{"compound": "low-density non-crystalline InGaZnO₄ (mass density 5.53 g/cm³)", "system": "O atom (bonded to 2 Ga and 2 Zn at 1.88 to 2.26 Å), pristine structure from quench run 8", "method": "r2SCAN with semicore states", "remark": "such values missed their lab check; a learned potential made the glass; the sign means little, as η is near 1", "¹⁷O QCC (C_Q) [MHz]": -2.64}